Computed values

| crystal | system | functional | remark | Hill bulk modulus [GPa] | Hill shear modulus [GPa] |
|---|---|---|---|---|---|
| P42/nmc-phase ZrO2 whose cation sites are 9.38% Pb and whose O sites are 4.69% vacant, the vacancies compensating the dopant | fully relaxed, single Zr29Pb3O61 SQS | r2SCAN+rVV10 | not checked against measurements; the tetragonal cell is distorted, and is tetragonal only on average | 192 | 75 |
| polar orthorhombic (Pca21) HfO2 with Mn on 6.25% of the cation sites and compensating vacancies on 3.12% of the O sites | stress-free, one quasi-random Hf30Mn2O62 cell | r2SCAN+rVV10 | not checked against measurements | 213 | 105 |
| Hf0.5Zr0.5O2:Lu (Pca2₁, 18.8% cation-site substitution, 4.69% of O sites vacant for charge balance) | fully relaxed, single Hf13Zr13Lu6O61 SQS | r2SCAN+rVV10 | not checked against measurements; the polar phase is strongly distorted | 213 | 91 |
| HfO2:(Y,Nb) in the polar Pca2₁ phase, on 6.25% and 6.25% of cation sites respectively | fully relaxed, single Hf28Y2Nb2O64 SQS | r2SCAN+rVV10 | not checked against measurements | 220 | 116 |